According to rev-vdW-DF2//r²SCAN+rVV10, adsorbed RuO₄ on an unsupported WS₂ monolayer (molecular adsorption, coverage 0.72 nm⁻²) (remark: not checked against measurements) has an adsorption energy (negative if bound) of -0.34 eV.

According to HISS, a Si dangling bond (backed by two Si and one Ge, a centre of the Pb family) near the interface of SiO₂ on Si₀.₅Ge₀.₅(001) strained to the silicon lattice (0.9 Å into the Si0.5Ge0.5 from interface 1, total charge 0, reaction: Si• + HCl → Si-Cl + H) (remark: one path at one site in one model; a route with other bond changes is lower; the released atom ends up bonded, not free; not checked against measurements) has a forward barrier of 0.76 eV.

According to RPBE ΔSCF on r²SCAN+rVV10 geometries, a B atom (in BCl2; bonded to 2 Cl, and to 3 Co of the surface) of the adsorbed product of the step BCl3 → BCl2* + Cl* on adsorbate-free Co(0001) (surface concentration Γ = 1.19 nm⁻²) (remark: not checked against measurements; the product may have lower forms) has a core-level B 1s binding-energy shift (relative to B bonded to 3 Cl in gaseous BCl3, after adding the adsorbate-free surface's work function) of -4.60 eV.

At the rev-vdW-DF2 level, gaseous Mn2(C4H14NSi2)4 in the saturated vapor over solid Mn2(C4H14NSi2)4 (C4H14NSi2 has SMILES C[SiH](C)[N-][SiH](C)C) (molecular crystal, space group P-1, 1 formula unit per primitive cell) (remark: this method missed its lab check on differences between like compounds; melting and decomposition are ignored; this method overstates metal-organics' vapor pressures, on average over tenfold; the crystal's bond lengths may be wrong, to judge by measurements; a very soft mode may overstate the entropy and pressure; this functional's sublimation energies depend on the pseudopotentials) shows a mole fraction (at the temperature where the vapor pressure is 1 Torr) of 0.81.